monoclinic HfO2 (P21/c), Si on Hf's site next to Si on Hf's site, net spin 1 μB at charge -1 and 0 μB at charge -2
functional: HISS
remark: one charge is never the lowest (negative U); such values missed their lab check
relaxation energy (charge -1, from the geometry of charge -2): 1.42 eV
Huang Rhys factor (charge -1, from the geometry of charge -2): 29
effective phonon energy (charge -1, along the -1/-2 configuration coordinate): 45 meV
relaxation energy (charge -2, from the geometry of charge -1): 1.28 eV
Huang Rhys factor (charge -2, from the geometry of charge -1): 27
effective phonon energy (charge -2, along the -1/-2 configuration coordinate): 41 meV

4H-silicon carbide, magnesium-magnesium pair (Mg_{Si}–Mg_{Si}), on the hexagonal site of Si and the quasi-cubic site of Si, net spin 2 μB at charge 0 and 3 μB at charge -1, in a metastable form at charge -1
functional: DFT-r2SCAN
remark: the spin is unsure; may be a broken-symmetry spin state; such values missed their lab check
relaxation energy (charge 0, from the geometry of charge -1): 0.21 eV
Huang Rhys factor (charge 0, from the geometry of charge -1): 3.0
effective phonon energy (charge 0, along the 0/-1 configuration coordinate): 52 meV
relaxation energy (charge -1, from the geometry of charge 0): 0.21 eV
Huang Rhys factor (charge -1, from the geometry of charge 0): 3.3
effective phonon energy (charge -1, along the 0/-1 configuration coordinate): 49 meV

diamond cubic Si (Fd-3m), Ge on Si's site next to Te on Si's site, net spin 0 μB at charge +2 and 1 μB at charge +1
functional: DFT-HSE06
remark: such values missed their lab check
relaxation energy (charge +2, from the geometry of charge +1): 0.03 eV
Huang Rhys factor (charge +2, from the geometry of charge +1): 0.80
effective phonon energy (charge +2, along the +2/+1 configuration coordinate): 33 meV
relaxation energy (charge +1, from the geometry of charge +2): 0.02 eV
Huang Rhys factor (charge +1, from the geometry of charge +2): 0.78
effective phonon energy (charge +1, along the +2/+1 configuration coordinate): 32 meV

rhombohedral LAO (R-3c), substitutional calcium on the lanthanum site (Ca_{La}), net spin 1 μB at charge 0 and 0 μB at charge -1
functional: HISS
remark: from an extrapolated curve; such values missed their lab check
relaxation energy (charge 0, from the geometry of charge -1): 1.01 eV
Huang Rhys factor (charge 0, from the geometry of charge -1): 27